DFT results

Within GFN1-xTB (tight binding), Ga8P3As4Sb (Pm) is found to have an elastic-constant Debye temperature TD of 299.4 K.
Sn₇S₂SeTe₄ (R3m) was studied in PET-MAD-S 1.6 (machine-learned potential) (remark: without LO-TO splitting), where its ω_max(Γ) equals 203 cm⁻¹.
Ba₂AuN (R3̄m) was studied in MACE-MPA-0 (machine-learned potential), where its Hill-averaged shear modulus GH equals 15.45 GPa, its E_VRH equals 40.59 GPa, its elastic constant C11 equals 56.49 GPa, its elastic constant C12 equals 26.79 GPa, its elastic constant C13 equals 25.32 GPa and its elastic constant C33 equals 59.09 GPa.
CsMgBiBr₆ (P312) was studied in PET-OMat-S (machine-learned potential), where its formation energy per atom equals -1.41 eV/atom.
CsAgCdO₂ (C2/m) was studied in MACE-MPA-0 (machine-learned potential) (remark: without LO-TO splitting), where its ω_max(Γ) equals 383 cm⁻¹.
MnSnS4 (P2/m) (+1.5% shear strain between [010] and [001]) was studied in r2SCAN+rVV10, where its magnetic moment per atom equals 0.50 μ_B/atom.
Pd2AuCu (P4/mmm) was studied in PBEsol, where its formation energy per atom equals -0.08 eV/atom.
beta-NaS (P6₃/mmc) (+3% biaxial strain parallel to (0001)) was studied in PBEsol, where its unit-cell parameter a equals 4.590 Å, its unit cell dimension c equals 9.905 Å, its theoretical density equals 2.023 g/cm³, its average nearest-neighbor distance equals 2.543 Å, its shortest S–neighbor distance in the first coordination shell equals 2.157 Å and its longest S bond length in the first coordination shell equals 2.157 Å. In the lab, unstrained NaS (β, Li2O2 type, P63/mmc) shows a = 4.494, c = 10.228 Å (X-ray diffraction) and a density of 2.05 g/cm³.
ZnInSn (P4/nmm) was studied in HSE06 (remark: doubtful: it relaxed to a cell whose proportions differ from the given one's by over 8%), where its calculated VBM–CBM gap equals 0.00 eV.
YRuIr (Imma) (-3% biaxial strain in the (001) plane) was studied in PET-OMAD-S (machine-learned potential), where its average volume per atom equals 16.9 Å^3/atom.
Nb₅Ga (P2/m) (uniaxial [100] strain of +0.75%) was studied in r2SCAN, where its frequency of the lowest Γ-point optical mode (negative values denote imaginary frequencies) equals 97.86 cm⁻¹.
Within PET-OMAD-S (machine-learned potential), B2 PtAl (remark: doubtful: this method may have relaxed the cell to another structure than the given one; without LO-TO splitting) is found to have an ω_max(Γ) of 227 cm⁻¹.